According to r2SCAN, Sn substituting for Te in rock-salt PbTe (Fm-3m) (1 in 16) (remark: doubtful) has a substitution energy of 2.29 eV. At the HSE06 level, monoclinic BaSrCuSi2O7 (#4) shows a net magnetic moment μ of 0.08 μ_B/atom. According to rev-vdW-DF2, the (100) surface of GaAl4AsSb4 (Imm2) (8.6 Å film) has a calculated Eg (direct) of 0.860 eV. According to BEEF-vdW, the (110) surface of Pt5Ge (C2/m) (13.4 Å film) (remark: doubtful: it includes the strain energy of another functional's geometry) has a surface formation energy of 1.33 J m⁻². At the PBEsol level, Zn substituting for Pt in L12 Pt3Ag (Pm-3m) (1 in 24) shows a DOS within ~0.4 eV of EF of 0.861 states/eV per atom. At the EAM (force field) level, Ti2MoCu (Fm-3m) (remark: without LO-TO splitting) shows a highest phonon wavenumber at q = 0 (without LO–TO splitting) of 240 1/cm. At the HSEsol level, monoclinic RhAsP(100) (#14) (slab thickness = 10.9 Å) shows an electron affinity χ of 5.21 eV. At the PBEsol level, a substitutional Ta impurity at the Mo site in rhombohedral V2Mo2Al3 (#166) (1-in-8 replacement) shows a substitution energy of 0.41 eV. According to AM05, a substitutional Sn impurity at the Sb site (next to 4 Ga) in orthorhombic Ga3AlSb4 (#38) (1-in-16 replacement) (remark: doubtful: it includes the strain energy of another functional's geometry) has a substitution energy of 0.67 eV. At the r2SCAN-L level, Ag3Zn4Al2 (C2/m) shows a DOS within ~0.4 eV of EF of 0.281 states/eV per atom. At the r2SCAN level, tetragonal LaNiBN(100) (#129) (slab thickness = 3.7 Å) shows a work function of 2.65 eV. According to HSE06, tetragonal Mn3Si4 (#139) has a net magnetic moment μ of 0.13 μ_B/atom.